Calculated properties

adsorbate-free Rh(111), surface Rh atom (bonded to 9 Rh, and to C of the adsorbate; level with the adsorbate-free surface's top heavy atom; one of 3 alike) beside the adsorbed product of the step InMe3 → InMe2* + Me*, coverage 1.01 per nm² by RPBE ΔSCF on r2SCAN+rVV10 geometries (remark: its lab check passed, but had no case like this; the product may have lower forms) -> Rh 3d5/2 XPS peak position on a Fermi-referenced binding-energy scale calibrated with one measured line 306.93 eV, Rh 3d5/2 core-level shift with respect to the substrate line -0.29 eV